Calculated properties

We ran r²SCAN on Nb$_{2}$SbO$_{6}$F(112) surface (No. 74) (remark: perhaps lowered by a distortion) and found that its surface energy is 0.23 J/m^2.